PBEsol run on CuAl2 (I4/mcm), randomly placed Cu atoms on Al sites, 2.9 per 100 lattice sites, or 4% of the Al sites finished: minimum Cu–Cu nearest-neighbor distance = 2.37 Å, smallest separation between any copper atom and its nearest aluminum neighbour = 2.50 Å, minimum Al–Al nearest-neighbor distance = 2.68 Å